DFT results

With optB88-vdW//r²SCAN+rVV10, we obtain for the reaction O-H* + Hf(MeCp)2Me(OMe) → O-Hf(MeCp)2Me* + MeOH (Hf(MeCp)2Me(OMe) = methoxo(methyl)bis(methylcyclopentadienyl)hafnium) on Si(100)-(2×1) surface with one OH and one H per dimer and all OH groups aligned on one side of the row (1.18 nm² supercell) (remark: r2SCAN+rVV10 missed its lab check on barriers) an E<sub>TS</sub> − E<sub>IS</sub>, with the adsorbed state as initial state (IS) of 0.48 eV and a ΔE<sub>TS</sub> (vs. separated reactants) of -0.74 eV.